Crystal; Space group; System; Theory; Remark; Result
cubic Y2O3; Ia-3; Ge on Y's site next to a vacancy of O, in its lowest form at each charge; hybrid DFT (HSE06); "an unsure charge correction; energies and stresses disagree on it; its two charges lie on unlike sites or axes; not checked against measurements"; "∂(ε(+3/+1) − E_VBM)/∂P 1 meV/GPa; rate of change with pressure of EC − ET for the (+3/+1) level 28 meV/GPa"
rhombohedral LaAlO3; R-3c; Ca on La's site next to a vacancy of O, in its lowest form at each charge; hybrid DFT (HSE06); "rough, as the host's stress is far from linear; the pair may not be bound; its two charges lie on unlike sites or axes; not checked against measurements"; "∂(ε(0/-1) − E_VBM)/∂P -1 meV/GPa; rate of change with pressure of EC − ET for the (0/-1) level -8 meV/GPa"